formula & space group & system & functional & remark & result \\
\hline
Ti$_{2}$Mo$_{2}$Pt & No. 139 & - & HSEsol & - & calculated VBM–CBM gap 0.00 eV \\
SrPtH$_{2}$ & No. 166 & - & RPA@r²SCAN & - & formation energy from the elements -0.60 eV atom⁻¹ \\
AgLi$_{2}$PS$_{4}$ & No. 121 & - & r2SCAN & - & lowest zone-center optical phonon frequency (negative if imaginary) 52.36 cm-1 \\
AgIBr$_{6}$ & No. 225 & - & SevenNet-0 (machine-learned potential) & without LO-TO splitting & highest-frequency Γ mode without LO–TO splitting 131 cm-1 \\
AuAg$_{2}$ & No. 12 & (001) biaxial strain, ε = -2.25% & r²SCAN+D3(BJ)-ATM & - & volume per atom 16.9 Å³ per atom \\
HfFeIrIn & F-43m & +2.4% biaxial strain in the (110) plane, other dimensions held & r2SCAN & - & average nearest-neighbour interatomic distance 2.766 Å; shortest bond length from Fe to its first coordination sphere 2.764 Å; maximum distance from Fe to its first-shell neighbors 2.817 Å \\
GaGePb & R-3m & - & PBEsol+D3(BJ) & doubtful: it includes the strain energy of another functional's geometry & formation energy from the elements 0.31 eV atom⁻¹ \\
Ru$_{2}$Rh & No. 15 & lattice parameters set to Ru$_{2}$Ni values & PBEsol & - & electron-phonon interaction constant lambda 0.305; mean free path l$_{e}$ of conduction electrons at 300 K 10.47 nm \\
Sn3NO4F3 & R3 & at 2.5 GPa & r2SCAN & without LO-TO splitting & highest-frequency Γ mode without LO–TO splitting 1363 cm-1 \\
Hg$_{2}$Zn$_{3}$S$_{3}$Se$_{2}$ & No. 160 & - & Stillinger-Weber (force field) & - & bulk modulus B$_{0}$ 73 GPa \\
Ir & - & uniaxially strained by -2.25% along [111] & HSE06 & - & DOS within ~0.2 eV of E$_{F}$ 0.707 states/eV per atom; average Fermi velocity 9.660 10⁵ m/s \\
LaGaSeS & Pm & - & r2SCAN & without LO-TO splitting & highest-frequency Γ mode without LO–TO splitting 230 cm-1 \\